Simulation summary

perovskite SrTiO3 with 1 Ca substituting for Ti and 1 O vacancy per 4 formula units, minimum-energy arrangement among those tried, cell and ions relaxed to zero stress, Cm, pseudocubic directions a ≤ b ≤ c, single-domain state, fixed cell, 0 K; DFT (LDA) (remark: the same calculation in r2SCAN+rVV10 missed its lab check; the perovskite cell is partly reconstructed; the cell is polar, so this may be a frozen ferroelectric's response; omits the quantum motion that keeps real SrTiO3 non-polar); mean static relative permittivity 34.8; static dielectric constant ε0 in the a direction 39.4; static dielectric constant along b 48.8; εc(0) 16.1
polar orthorhombic (Pca21) Hf0.5Zr0.5O2 with Sb on 18.8% of the cation sites and compensating vacancies on 4.69% of the O sites, stress-free, one quasi-random Hf13Zr13Sb6O61 cell; hybrid DFT (HSE06); mean static relative permittivity at constant strain 25.8; εa at fixed strain (static, long axis) 23.1; constant-strain static dielectric constant, b-axis component 26.6; static dielectric tensor component ε33 at fixed strain, with 3 along the polar axis c 27.6
tetragonal P42/nmc ZrO2 with Si substituting 6.25% of the cations, epitaxially strained to the (111) plane of the polar phase at -3% biaxial strain, in its own lowest-energy orientation, single Zr30Si2O64 SQS; r2SCAN+rVV10 (remark: this method missed its lab check; the tetragonal cell is distorted, and is tetragonal only on average); mean static relative permittivity at constant strain 31.4; zero-frequency out-of-plane permittivity, strain-clamped, with the fourfold axis roughly 55° from the film normal 34.3; minimum principal static dielectric constant (clamped, constant strain) 19.2; intermediate principal value of the clamped static dielectric tensor 32.1; largest principal static relative permittivity ε^S 42.8
monoclinic (P21/c) HfO2 with Ti on 3.12% of the cation sites, stress-free, one quasi-random Hf31TiO64 cell; r2SCAN+rVV10; mean static relative permittivity at constant strain 17.9; minimum principal static dielectric constant (clamped, constant strain) 14.5; intermediate principal value of the clamped static dielectric tensor 18.7; largest principal static relative permittivity ε^S 20.6
ZrO2 in the tetragonal P42/nmc structure with La replacing 6.25% of the cations, charge-balanced by vacancies on 1.56% of the O sites, epitaxially strained to the (111) plane of the polar phase at +1% biaxial strain, in its own lowest-energy orientation, single Zr30La2O63 SQS; DFT (LDA) (remark: the same calculation in r2SCAN+rVV10 missed its lab check); mean static relative permittivity at constant strain 40.3; zero-frequency out-of-plane permittivity, strain-clamped, with the fourfold axis roughly 55° from the film normal 34.1; minimum principal static dielectric constant (clamped, constant strain) 22.9; intermediate principal value of the clamped static dielectric tensor 44.1; largest principal static relative permittivity ε^S 54.0
polar orthorhombic Hf0.5Zr0.5O2 (space group Pca2_1) with 6.25% of the cations replaced by Y and 6.25% by Ta, (001) film, biaxial strain ε = 0%, one quasi-random cation arrangement in a Hf14Zr14Y2Ta2O64 cell; DFT (LDA) (remark: not checked against measurements); mean static relative permittivity at constant strain 23.3; out-of-plane static dielectric constant at fixed strain 23.5; mean optical dielectric constant 5.34; εa at fixed strain (static, long axis) 20.6; constant-strain static dielectric constant, b-axis component 25.7; static dielectric tensor component ε33 at fixed strain, with 3 along the polar axis c 23.5
TiO2 (rutile phase, 8-f.u. supercell, 5 Ti replaced with Sn), one quasi-random cell, stress-free, space group Imm2, the ideal rutile cell's axes a ≤ b, single domain at 0 K and fixed strain; r2SCAN+rVV10 with PBEsol's Born charges and ε∞ (remark: this method missed its lab check; the cell is polar, so this may be a frozen ferroelectric's response; undoped rutile TiO2 comes out much too soft); mean static relative permittivity 30.4; static dielectric constant ε0 in the a direction 33.3; static dielectric constant along b 33.3; εc(0) 24.6
perovskite SrTiO3 with 2 Al substituting for Ti and 1 O vacancy per 8 formula units, lowest arrangement found, stress-free, space group Amm2, pseudocubic axes a ≤ b ≤ c, single domain at 0 K and fixed strain; DFT (LDA) (remark: the same calculation in r2SCAN+rVV10 missed its lab check; functionals disagree over twofold along one direction; the cell is polar, so this may be a frozen ferroelectric's response; omits the quantum motion that keeps real SrTiO3 non-polar); mean static relative permittivity 129; static dielectric constant ε0 in the a direction 73.9; static dielectric constant along b 73.9; εc(0) 239
monoclinic (P21/c) HfO2 with Lu on 12.5% of the cation sites and compensating vacancies on 3.12% of the O sites, stress-free, one quasi-random Hf28Lu4O62 cell; DFT-PBEsol; mean static relative permittivity at constant strain 17.4; minimum principal static dielectric constant (clamped, constant strain) 14.8; intermediate principal value of the clamped static dielectric tensor 17.8; largest principal static relative permittivity ε^S 19.4
monoclinic P21/c Hf0.5Zr0.5O2 doped with 6.25% Si on the cation sites, epitaxially strained to the (001) plane of the polar phase at +2% biaxial strain, in its own lowest-energy orientation, single Hf15Zr15Si2O64 SQS; DFT (r2SCAN) (remark: not checked against measurements); mean static relative permittivity at constant strain 18.6; εzz(0) at fixed strain, z along the film normal, long and twofold axes perpendicular to z 20.6; mean optical dielectric constant 4.59; minimum principal static dielectric constant (clamped, constant strain) 15.9; intermediate principal value of the clamped static dielectric tensor 18.9; largest principal static relative permittivity ε^S 20.8
SrTiO3 perovskite (1 Ga replacing Ti, 1 H interstitial, 8-f.u. cell), 0 K clamped monodomain response, lowest-energy atomic arrangement found, zero-stress geometry in Pm, axes apc ≤ bpc ≤ cpc; DFT (LDA) (remark: the same calculation in r2SCAN+rVV10 missed its lab check; functionals disagree over twofold along one direction; functionals disagree on whether it's polar; the cell is polar, so this may be a frozen ferroelectric's response; omits the quantum motion that keeps real SrTiO3 non-polar); mean static relative permittivity 187; static dielectric constant ε0 in the a direction 98.2; static dielectric constant along b 145; εc(0) 317
monoclinic ZrO2, space group P21/c, doped with lithium (6.25% of cation sites) and containing 4.69% compensating oxygen vacancies, stress-free, Zr30Li2O61 SQS supercell, one configuration; DFT (LDA); mean static relative permittivity at constant strain 18.4; minimum principal static dielectric constant (clamped, constant strain) 16.0; intermediate principal value of the clamped static dielectric tensor 19.1; largest principal static relative permittivity ε^S 20.1
tetragonal (P42/nmc) HfO2 with Co on 6.25% of the cation sites and compensating vacancies on 3.12% of the O sites, stress-free, one quasi-random Hf30Co2O62 cell; r2SCAN+rVV10 (remark: this method missed its lab check; the tetragonal cell is distorted, and is tetragonal only on average); mean static relative permittivity at constant strain 31.9; minimum principal static dielectric constant (clamped, constant strain) 19.4; intermediate principal value of the clamped static dielectric tensor 31.0; largest principal static relative permittivity ε^S 45.1
HfO2 in the tetragonal P42/nmc structure with Gd replacing 6.25% of the cations, charge-balanced by vacancies on 1.56% of the O sites, epitaxially strained to the (001) plane of the polar phase at +1% biaxial strain, in its own lowest-energy orientation, single Hf30Gd2O63 SQS; DFT (LDA) (remark: the same calculation in r2SCAN+rVV10 missed its lab check; the tetragonal cell is distorted, and is tetragonal only on average); mean static relative permittivity at constant strain 17.0; out-of-plane static permittivity at fixed strain, fourfold axis in plane 19.1; minimum principal static dielectric constant (clamped, constant strain) 13.9; intermediate principal value of the clamped static dielectric tensor 17.7; largest principal static relative permittivity ε^S 19.4
tetragonal P42/nmc HfO2 with Sn substituting 37.5% of the cations, stress-free, Hf20Sn12O64 SQS supercell, one configuration; r2SCAN+rVV10 (remark: this method missed its lab check; the tetragonal cell is distorted, and is tetragonal only on average; linear only in small fields); mean static relative permittivity at constant strain 33.9; minimum principal static dielectric constant (clamped, constant strain) 16.2; intermediate principal value of the clamped static dielectric tensor 40.6; largest principal static relative permittivity ε^S 44.8
monoclinic HfO2, space group P21/c, doped with europium (12.5% of cation sites) and containing 3.12% compensating oxygen vacancies, stress-free, Hf28Eu4O62 SQS supercell, one configuration; DFT (r2SCAN); mean static relative permittivity at constant strain 17.9; minimum principal static dielectric constant (clamped, constant strain) 15.4; intermediate principal value of the clamped static dielectric tensor 18.4; largest principal static relative permittivity ε^S 19.9